DFT results

- Lu4C3 in I-43d: G₀W₀@r2SCAN (with r2SCAN's spin-orbit coupling added) calculated smallest direct gap from G0W0 with spin-orbit coupling 1.11 eV, calculated offset of the smallest direct gap above the band gap in G0W0 with SOC 0.00 eV
- Zr2Co2SnTe in No. 26: r2SCAN+rVV10 shear elastic modulus 60 GPa, modulus of elasticity 157 GPa
- Os3O6Br4 in No. 47: r2SCAN+rVV10 average volume per atom 18.3 Å^3/atom
- RhTiSbO6 in No. 102: r2SCAN+U heat of formation -2.03 eV/atom